According to SevenNet-0 (machine-learned potential), YNi2In [P63/mmc] has a Hill shear modulus of 27.53 GPa, an E_VRH of 75.62 GPa, a c11 of 135.1 GPa, a c12 of 90.62 GPa, a c13 of 78.73 GPa and a c33 of 131.4 GPa.

At the r2SCAN level, wolframite-type ScNbO4 [P2/c] shows a Hill shear modulus of 69.19 GPa, an E_VRH of 183.9 GPa, a ν_H of 0.329, a polycrystalline longitudinal sound velocity of 7.541 km/s and a shear sound speed (polycrystalline) of 3.804 km/s.

At the PBEsol level, SrCaNBr [P63mc] shows a Hill shear modulus of 33.15 GPa, an E_VRH of 82.86 GPa, a c11 of 105.5 GPa, a c12 of 36.52 GPa and a c13 of 27.41 GPa.

According to PET-OMAD-S (machine-learned potential), CsGeSbCl₆ [P312] has a Hill shear modulus of 3.99 GPa, an E_VRH of 10.86 GPa, a c11 of 23.33 GPa, a c12 of 15.28 GPa, a c13 of 9.59 GPa and a c33 of 12.15 GPa.

According to PET-OMat-S (machine-learned potential), NiPtCu₈ [P4/m] has a Hill shear modulus of 52.96 GPa, an E_VRH of 142.9 GPa, a max. Γ phonon freq. (computed cell) of 241.7 1/cm, a ΔH_mix relative to PtCu₄ (I4/m) and NiCu₄ (I4/m) of 4.198 meV/atom, a ν_H of 0.349 and a polycrystalline longitudinal sound velocity of 4.683 km/s.

According to PET-OMat-S (machine-learned potential), CdGa2S4 [P-42m] has a Hill shear modulus of 22.75 GPa, an E_VRH of 58.08 GPa, a c11 of 65.53 GPa, a c12 of 46.90 GPa, a c13 of 27.44 GPa and a c33 of 60.06 GPa.

At the PET-MAD-S 1.6 (machine-learned potential) level, Zr₂Ti₃MoC₆ [P4/mmm] shows a Hill shear modulus of 163.6 GPa, an E_VRH of 398.4 GPa, a c11 of 448.4 GPa, a c12 of 166.0 GPa, a c13 of 93.91 GPa and a c33 of 510.2 GPa.

At the PET-MAD-S 1.6 (machine-learned potential) level, Pt₂CuIn [Cmmm] shows a Hill shear modulus of 61.44 GPa, an E_VRH of 163.5 GPa, a ν_H of 0.331, a polycrystalline longitudinal sound velocity of 3.992 km/s, a shear sound speed (polycrystalline) of 2.009 km/s and a Debye temperature derived from elastic moduli of 269.0 K.

At the PET-OMAD-S (machine-learned potential) level, ordered AuHgScTe₀.₅S₂.₅ [P1] shows a Hill shear modulus of 11.90 GPa, an E_VRH of 31.32 GPa, a ν_H of 0.317, a polycrystalline longitudinal sound velocity of 2.581 km/s, a shear sound speed (polycrystalline) of 1.337 km/s and a Debye temperature derived from elastic moduli of 153.7 K.

According to MACE-MPA-0 (machine-learned potential), SrYSi [P4/nmm] has a Hill shear modulus of 16.21 GPa, an E_VRH of 42.49 GPa, a c11 of 57.07 GPa, a c12 of 25.44 GPa, a c13 of 31.49 GPa and a c33 of 46.45 GPa.

At the PET-OMAD-S (machine-learned potential) level, ordered Cd₀.₆Hg₀.₄Se₀.₄Te₀.₆ [R3m] shows a Hill shear modulus of 13.49 GPa, an E_VRH of 36.68 GPa, a c11 of 65.98 GPa, a c12 of 33.78 GPa, a c13 of 30.14 GPa and a c33 of 70.29 GPa.

According to rigid-ion Morse (force field), LiFeZrSnO6 [R3] (remark: not the ground state) has a Hill shear modulus of 75.00 GPa, an E_VRH of 194.2 GPa, a c11 of 291.9 GPa, a c12 of 118.3 GPa, a c13 of 94.33 GPa and a c33 of 234.0 GPa.

According to MACE-MPA-0 (machine-learned potential), PtPN [P2₁3] has a Hill shear modulus of 40.85 GPa, an E_VRH of 111.2 GPa, a max. Γ phonon freq. (computed cell) of 469.0 1/cm, a ΔH_mix relative to PtN₂ (Pa3̄) and PtP₂ (Pa3̄) of 69.42 meV/atom, a ν_H of 0.361 and a polycrystalline longitudinal sound velocity of 4.257 km/s.

At the MACE-MPA-0 (machine-learned potential) level, HfSn₂C₃ [P3m1] shows a Hill shear modulus of 43.94 GPa, an E_VRH of 118.1 GPa, a c11 of 213.2 GPa, a c12 of 99.78 GPa, a c13 of 74.64 GPa and a c33 of 209.8 GPa.

At the HISS level, TaRu₃Ga₂ [P4/mmm] shows a Hill shear modulus of 134.6 GPa, an E_VRH of 343.8 GPa, a c11 of 482.2 GPa, a c12 of 157.6 GPa, a c13 of 149.9 GPa and a c33 of 442.2 GPa.

At the PET-OMAD-S (machine-learned potential) level, BeCd₃SeTe₃ [Cm] shows a Hill shear modulus of 14.47 GPa, an E_VRH of 39.22 GPa, a ν_H of 0.355, a polycrystalline longitudinal sound velocity of 3.357 km/s, a shear sound speed (polycrystalline) of 1.591 km/s and a Debye temperature derived from elastic moduli of 172.8 K.